methylated amorphous SiO2 (a model of SiOCH), with 2.8 Si-CH3 and 1.4 OH per nm², carrying the product of Mo(CO)6 → Mo(CO)5* + CO, reaction Mo(CO)5* + H2 → Mo(CO)4(H2)* + CO, cell footprint 1.45 nm²
functional: r2SCAN+rVV10
remark: not checked against measurements; one patch of a glass that a learned potential made; the slab may have a lower form
reaction energy (from the separated reactants to the adsorbed products): 0.99 eV
reaction energy (from the separated reactants to the separated products): 1.22 eV
desorption energy of the gaseous product: 0.22 eV

bare Cu(111), reaction HfCl4 → HfCl3* + Cl* at a full inhibitor layer of 1,2-ethanedithiol (bound by ethanedithiol → C2H5S2* + ½ H2; 6.1 per nm²), less one molecule per cell,, 1.48 nm² cell
functional: optB88-vdW//r2SCAN+rVV10
remark: not checked against measurements; a surface atom is drawn up, over an unknown barrier; the reference layer relaxed to a lower form
reaction energy (from the separated reactants to the adsorbed products): 0.53 eV

bare W(110), reaction Hf(NMe2)4 → Hf(NMe2)3* + NMe2* (Hf(NMe2)4 = tetrakis(dimethylamido)hafnium) at a full inhibitor layer of diethyl disulfide (bound by Et2S2 → 2 C2H5S*; 2.7 per nm²), 1.48 nm² cell
functional: r2SCAN+rVV10
remark: not checked against measurements; a product has no bond to the surface, and might desorb; includes a rearrangement of the surface; the inhibitors move aside, over an unknown barrier
reaction energy (from the separated reactants to the adsorbed products): 0.15 eV

bare TiN(100) slab, reaction [C5H8N]* + Ru(tmm)(CO)3 → [C5H8N]Ru(tmm)(CO)2* + CO (Ru(tmm)(CO)3 = tricarbonyl(trimethylenemethane)ruthenium) at a full inhibitor layer of pentanenitrile (bound by BuCN → C5H8N* + ½ H2; 2.8 per nm²), less one molecule per cell,, cell footprint 1.78 nm²
functional: rev-vdW-DF2//r2SCAN+rVV10
remark: not checked against measurements
reaction energy (from the separated reactants to the adsorbed products): 0.79 eV
reaction energy (from the separated reactants to the separated products): 0.57 eV

amorphous HfO2 surface with an OH density of 6.7 nm⁻², reaction Hf(NMe2)4 → HfC8H24N4(H)* (in which the surface's O-H bond parts, with what it took from the surface in brackets; Hf(NMe2)4 = tetrakis(dimethylamido)hafnium) at a full inhibitor layer of butyltrihydroxysilane (bound by Si(nBu)(OH)3 + OH* → SiC4H11O3* + H2O; 4.2 per nm²), less one molecule per cell,, cell footprint 1.19 nm²
functional: rev-vdW-DF2//r2SCAN+rVV10
remark: not checked against measurements; one patch of a glass that a learned potential made; the reference layer relaxed to a lower form
reaction energy (from the separated reactants to the adsorbed products): -1.38 eV

amorphous MoO3 with 4.1 OH/nm² (model of the native oxide on Mo), reaction O-H* + Ru(cymene)(chd) → O-Ru(chd)(cymene·H)* (Ru(cymene)(chd) = (1,3-cyclohexadiene)(p-cymene)ruthenium), cell footprint 1.46 nm²
functional: rev-vdW-DF2//r2SCAN+rVV10
remark: not checked against measurements; a structure isn't fully relaxed; one patch of a glass that a learned potential made
reaction energy (from the separated reactants to the adsorbed products, with the surface annealed): -0.77 eV

Si(110) covered by a monolayer of hydrogen (one atom bound to each uppermost Si), reaction Si-H* + Hf(MeCp)2Me(OMe) → Si-Hf(MeCp)2Me* + MeOH (Hf(MeCp)2Me(OMe) = methoxo(methyl)bis(methylcyclopentadienyl)hafnium), cell footprint 1.25 nm²
functional: optB88-vdW//r2SCAN+rVV10
remark: not checked against measurements
reaction energy (from the separated reactants to the adsorbed products): 1.17 eV
reaction energy (from the separated reactants to the separated products): 1.63 eV
reaction energy (from the separated reactants to the separated products, with the surface annealed): 1.20 eV
desorption energy of the gaseous product: 0.46 eV

clean Ru(0001), reaction Ir(acac)3 → C15H20IrO6* + H* (by C-H scission; Ir(acac)3 = tris(acetylacetonato)iridium), cell footprint 1.57 nm²
functional: RPBE//r2SCAN+rVV10
remark: not checked against measurements
reaction energy (from the separated reactants to the adsorbed products, with the surface annealed): 0.99 eV

Si0.5Ge0.5(100)-(2×1):H (1 H per dimer atom), reaction Si-H* + B2H6 → Si-B2H5* + H2, cell footprint 1.22 nm²
functional: HSE06-D3(BJ)//r2SCAN+rVV10
remark: not checked against measurements; one random arrangement of the alloy
reaction energy (from the separated reactants to the adsorbed products): -0.14 eV
reaction energy (from the separated reactants to the separated products): -0.07 eV
desorption energy of the gaseous product: 0.07 eV